Calculated properties

ordered W0.5Mo0.5S2 [Amm2, no. 38], N replacing S (N_S), atomic position 4e: 0.5, 0.12, 0.83 | r2SCAN+rVV10 with HSE06 band edges | unpaired electrons (charge 0): 1 | unpaired electrons (charge -1): 0.00
Al2SbAs [P-4m2], (100) surface, ending in AlSb over AlAs, from the bulk band edges | HSE06 | ionization energy: 5.43 eV
SrMnGe [P4/nmm, no. 129], (001) slab, Sr termination above Ge | r2SCAN | tensile surface stress averaged over directions: 1.1 N/m
hexagonal BaAl2O4 [P63, no. 173], (10-11) slab, 3 O termination above Al, from the bulk band edges | r2SCAN | electron affinity: 1.31 eV
3R-WS2, Tb replacing W (Tb_W), Δμ at the growth limit of lowest defect ΔHf | r2SCAN+rVV10 with HSE06 band edges (remark: further charges may be stable) | formation energy with Fermi level at valence band top (charge -1): 4.27 eV
YbNi5 [P6/mmm], (0001) surface, ending in YbNi2 over 3 Ni and, on the other side, ending in 3 Ni over YbNi2 | r2SCAN | mean surface energy: 2.17 J/m² | mean tensile surface stress averaged over directions: 1.1 N/m
CuPt-ordered In0.5Ga0.5P, In-on-Ga antisite (In_Ga), Δμ at the growth limit of lowest defect ΔHf | r2SCAN with HSE06 band edges (remark: Its formation energy is below zero at every Fermi level, so either the crystal takes up this defect in bulk, or a competing phase that would limit it isn't listed) | formation energy with Fermi level at valence band top (charge 0): -0.15 eV
K2Be(SeO4)2·2H2O [P21/c], (011) surface, ending in OH over O | r2SCAN | surface energy: 0.27 J/m²